First-principles data

DFT (r2SCAN) gives SnZnCs₂ (Cmcm) (temperature: 300) a lattice thermal conductivity along [001] at 300 K obtained by solving the BTE with r2SCAN force constants of 0.57 W/m-K.
r²SCAN+rVV10 predicts that Mg3AsP (P3m1) (temperature: 300) has a lattice thermal conductivity along [001] at 300 K obtained by solving the BTE with r2SCAN force constants of 2.10 W/m-K.
r²SCAN+rVV10 gives SnZn₂HgK₂Te₆ (C2/c) (temperature: 300) a lattice thermal conductivity along [001] at 300 K obtained by solving the BTE with r2SCAN force constants of 0.21 W/m-K.
r²SCAN+rVV10 predicts that SnGa₃NaP₄ (P3m1) (temperature: 300) has a lattice thermal conductivity along [001] at 300 K obtained by solving the BTE with r2SCAN force constants of 1.88 W/m-K.
DFT (r2SCAN) gives magnesium hydride (P3̄1m) (temperature: 300) a lattice thermal conductivity along [001] at 300 K obtained by solving the BTE with r2SCAN force constants of 19.77 W/m-K and a κL(isotopically pure)/κL(natural) − 1 (r2SCAN, 300 K) of 12.4 %.
DFT (r2SCAN) predicts that Ga₂ZnGeN₄ (I4̄2m) (temperature: 300) has a lattice thermal conductivity along [001] at 300 K obtained by solving the BTE with r2SCAN force constants of 91.96 W/m-K and a κL(isotopically pure)/κL(natural) − 1 (r2SCAN, 300 K) of 10.7 %.
DFT (r2SCAN) gives ZnK₄SeS₂ (P1̄) (temperature: 300) a lattice thermal conductivity along [001] at 300 K obtained by solving the BTE with r2SCAN force constants of 0.53 W/m-K.
DFT (r2SCAN) gives InAuZr (F4̄3m) (temperature: 300) a lattice thermal conductivity along [001] at 300 K obtained by solving the BTE with r2SCAN force constants of 12.75 W/m-K.
DFT (r2SCAN) predicts that delafossite copper gallium oxide (R3̄m) (temperature: 300) has a lattice thermal conductivity along [001] at 300 K obtained by solving the BTE with r2SCAN force constants of 42.72 W/m-K.
DFT (r2SCAN) gives Nb₄Zr₂Hf₂AgBa₄Rb₃O₂₄ (Cmm2) (temperature: 300) a lattice thermal conductivity along [001] at 300 K obtained by solving the BTE with r2SCAN force constants of 3.36 W/m-K.
DFT (r2SCAN) gives AlScF₆ (R3̄) (temperature: 300) a lattice thermal conductivity along [001] at 300 K obtained by solving the BTE with r2SCAN force constants of 6.86 W/m-K.
r²SCAN+rVV10 predicts that SnCs₂Te₄ (Pnma) (temperature: 300) has a lattice thermal conductivity along [001] at 300 K obtained by solving the BTE with r2SCAN force constants of 0.40 W/m-K.